Calculated properties

r2SCAN+rVV10 gives the reaction P=O + NH3 → P(NH2)-OH of one molecule with one P=O bond in amorphous Si28B6P4O75 (BPSG, 3 B : 2 P : 14 Si) (at one 1.45 Å bond picked as typical, with the attacked P bonded to O at 1.45, O at 1.57, O at 1.57 and O at 1.60 Å, and the double bond's O to 1 P, in the product) (remark: the glass is a bond-switching model) a distance from the attacked P to the double bond's O of 1.60 Å, a distance between the attacked P and the N of the molecule of 1.69 Å, a N–H distance (N from the molecule, H the transferred atom) of 2.16 Å and a distance from the double bond's O to the transferred H of 0.97 Å.
r2SCAN+rVV10 predicts that the reaction P=O + NH3 → P(NH2)-OH of one molecule with one P=O bond in amorphous phosphosilicate with a 1:8 phosphorus-to-silicon atom ratio (represented by Si32P4O74) (at one 1.46 Å bond picked as typical, with the attacked P bonded to O at 1.46, O at 1.55, O at 1.57 and O at 1.57 Å, and the double bond's O to 1 P, in the product) (remark: the glass is a bond-switching model) has a distance from the attacked P to the double bond's O of 1.66 Å, a distance between the attacked P and the N of the molecule of 1.66 Å, a N–H distance (N from the molecule, H the transferred atom) of 2.50 Å and a distance from the double bond's O to the transferred H of 0.97 Å.